Computed values

| compound | symmetry | case | functional | remark | result |
|---|---|---|---|---|---|
| amorphous In-Ga-Zn oxide (In:Ga:Zn = 10:1:1) | - | O atom (bonded to 2 In and 1 Ga; 2.81 Å from the defect) at an O vacancy holding two H (charge +2; as one H on metal and a hydroxyl; the missing O was bonded to 2 Ga and 1 Zn; nearest metals Ga at 1.8 Å, Zn at 1.9 Å, Ga at 2.8 Å, Ga at 3.2 Å and In at 3.5 Å) | LAK on r2SCAN geometries | such values missed their lab check; a learned potential made the glass | nuclear quadrupole coupling constant C_Q of ¹⁷O 3.47 MHz |
| Ir(Me-amd)(CO)2 adsorbed on Ir(111) precovered with 11.2 Al per nm² | - | 1.61 nm² cell, Me-amd: N,N'-dimethylacetamidinate | optB88-vdW//rev-vdW-DF2 | the same calculation in rev-vdW-DF2 missed its lab check on clean surfaces; the surface itself rearranges; an adsorbed state may be short-lived; the search may have missed a lower arrangement of the layer; it binds differently on the clean surface | ΔΔE_ads vs. clean surface (positive = weaker binding) -0.81 eV |
| reaction Ti(cyclo[CCHCHCHCH])(CH3)2(Cp)* → Ti(CH3)2(Cp)* + cyclo[CCHCHCHCH]* on Si-terminated TiSi(210) (axes b < c < a) | - | - | optB88-vdW//rev-vdW-DF2 | the same calculation in rev-vdW-DF2 missed its lab check; an adsorbate's ring lies on the surface, and has nearly left its metal | forward activation barrier from the adsorbed reactant 0.95 eV |
| wurtzite-type ZnS with cadmium substituted on 33.3% of the cation sites | - | σ = 0, single SQS configuration, Zn₃₂Cd₁₆S₄₈ | LDA | not checked against measurements | piezoelectrically stiffened longitudinal sound velocity along the c axis 5.49 km/s |
| substitutional Si on the Ta site in amorphous Ta₅₀N₃₂O₁₈ | - | averaged over the different sites | PBEsol on r2SCAN geometries | not checked against measurements; a learned potential made the glass; some hops don't start from their lowest state; some hops differ from the host atom's; only 2 sites gave a value; sites were chosen for an easy hop of the host's atom | binding energy to a neighboring Ta vacancy (positive = attractive) 0.19 eV; vacancy-mechanism activation energy referenced to Ta self-diffusion, ΔE_m − E_b with E_b positive for attraction -0.97 eV |
| amorphous Y₂O₃ with one added Ru atom | - | q = +3, E_F = E_g/2 above the VBM, average of the lowest-energy sites of all cells | PBEsol on r2SCAN geometries | not checked against measurements; a learned potential made the glass; the glass settled further in some cells | incorporation energy with respect to bulk Ru 3.14 eV; dissolution energy with respect to a free Ru atom -4.62 eV |
| amorphous mixed oxide of indium, gallium and zinc in the atomic proportions 1:3:6 | - | O atom (bonded to 1 Ga and 2 Zn; 3.44 Å from the defect) at interstitial H (charge -1; as H on metal; nearest metals Zn at 1.7 Å, Ga at 1.7 Å, Zn at 2.5 Å, Zn at 2.9 Å and Zn at 3.1 Å) | r²SCAN | such values missed their lab check; a learned potential made the glass; usually not the lowest form at this charge; the sign means little, as η is near 1 | nuclear quadrupole coupling constant C_Q of ¹⁷O -2.71 MHz; η (EFG) 0.99 |
| clean AlN(11-20) surface | - | reaction AsH3(g) → AsH2* + H* (dissociative adsorption; AsH2 goes to the Al atom and H to the N atom) at two bonded surface atoms (bare Al and bare N), simulation cell of area 1.07 nm² | transition-state theory on HSE06-D3(BJ)//r2SCAN+rVV10 | r2SCAN+rVV10 missed its lab check on barriers; a higher saddle may lie on the way | common logarithm of the reaction rate in s⁻¹ per open site under 1 Torr of reactant gas at 1100 °C 3.0; common logarithm of the reaction rate in s⁻¹ per open site under 1 Torr of reactant gas at 1350 °C 3.1; common logarithm of the reaction rate in s⁻¹ per open site under 1 Torr of reactant gas at 1600 °C 3.2; log10 of the rate constant (s⁻¹) for reaction from the adsorbed state at 1100 °C 9.5; log10 of the rate constant (s⁻¹) for reaction from the adsorbed state at 1350 °C 10.1; log10 of the rate constant (s⁻¹) for reaction from the adsorbed state at 1600 °C 10.5 |
| gaseous HfF4(C2H4) | - | name: (ethylene)tetrafluorohafnium | G0W0@ωB97X-D3(BJ)//ωB97X-D3(BJ) | not checked against measurements | BE of occupied level 1 (levels counted from the highest, degeneracies grouped) 11.9 eV; BE of occupied level 2 (levels counted from the highest, degeneracies grouped) 14.2 eV; BE of occupied level 3 (levels counted from the highest, degeneracies grouped) 14.7 eV; BE of occupied level 4 (levels counted from the highest, degeneracies grouped) 14.9 eV; BE of occupied level 5 (levels counted from the highest, degeneracies grouped) 15.7 eV; BE of occupied level 6 (levels counted from the highest, degeneracies grouped) 16.0 eV |
| sapphire (aluminium oxide) | - | (Ca_Al + Hᵢ) complex, charge +2, spin 1, about C1 symmetry, nucleus: Al with 6 O at 1.80 to 2.12 Å, 5.85 Å from the atom with the most spin | PBEsol on HSE06 geometries | - | net unpaired spin inside the atomic Voronoi polyhedron -0.002 electrons |
| 8-formula-unit perovskite SrHfO₃ cell containing 2 K substituted for Sr and 1 vacant O site | - | lowest-energy configuration found, zero stress, space group Pm, pseudocubic axes with a ≤ b ≤ c | LDA | the same calculation in PBEsol on the r2SCAN+rVV10 structure missed its lab check | electronic dielectric constant along a 4.33; electronic dielectric constant ε_∞ along b 4.30; electronic (ion-clamped) permittivity along c 4.39 |
| zirconium disilicide | Cmcm | Pt diffusion by exchange with a vacancy, substitutional on the Zr site, bound to V_Zr, lattice parameters c < a < b | PBEsol on r2SCAN geometries | the same calculation in r2SCAN missed its lab check | Q at fixed vacancy concentration 3.50 eV |
| Si(111), with one OH on each top Si atom | - | band of the Si-O stretch of OH bonded to Si (mixed with the bend of OH bonded to Si; motion of the slab's own bonds; 5 modes per cell) at the reacting site after the step O-H* + HfCl4 → O-HfCl3* + HCl, 1.2 nm² cell | r2SCAN+rVV10 | an idealized termination; the product may have lower forms | intensity-weighted ⟨ν̃_harm⟩ 817 1/cm; ν̃_harm with H replaced by ²H 841 1/cm |
| amorphous SiOCN with 11 at.% H (Si₄₀O₄₀N₁₈C₁₀H₁₄ model) | - | reaction Si-N + CH3OH → Si-OCH3 + H-N of one molecule with one Si-N bond, N bound to 3 Si is displaced from Si with 2 O and 2 N ligands, at a single representative 1.72 Å bond forming Si–N–Si angles of 122° and 127° | r2SCAN+rVV10 | not checked against measurements; the glass is a bond-switching model | pre-reactive complex energy relative to the separated reactants (free molecule and empty glass) -0.25 eV |
| gallium(III) nitride | - | (Fe_Ga + V_N) complex, spin state with total moment 4 μB for defect charge +2 and 5 μB for defect charge +1 | HSE06 | - | charge-state transition level (+/2+) referenced to the VBM 0.74 eV; charge-state transition level (+/2+) under the CBM 2.48 eV |
| Ni(PF₃)(a) → Ni(a) + PF₃(a) on the Ni₂Al₃(10-11) surface terminated by Al | - | - | rev-vdW-DF2 | this method missed its lab check; the barrier may be too low, as DFT didn't follow the whole path; an earlier saddle may be higher | forward activation barrier from the adsorbed reactant 0.94 eV |